DFT results

MgO (magnesia) in Fm$\bar{3}$m, substitutional osmium on the magnesium site, charge -1, spin 1/2, about D4h symmetry, nucleus: Mg with 6 O at 2.08 to 2.13 Å, 2.94 Å from the atom with the most spin, mean of 4 alike by PBEsol on HSE06 geometries (remark: the isotropic part lacks core polarization) → isotropic ²⁵Mg hyperfine coupling a -1.80 MHz, axial ²⁵Mg hyperfine coupling b (A∥ = a + 2b) -0.10 MHz